{"formula": "wurtzite aluminum nitride", "sg": "P6_3mc, no. 186", "case": "S_{N}-Zr_{Al}, charge -1, spin 1/2, about C1 symmetry, nucleus: Al with 3 N at 1.85 to 1.87 Å and 1 S at 2.18 Å, 3.76 Å from the atom with the most spin", "xc": "r2SCAN on HSE06 geometries", "remark": "the ground state is unsure", "²⁷Al CQ [MHz]": 8.04, "atomic spin population (Voronoi partitioning) [electrons]": 0.018}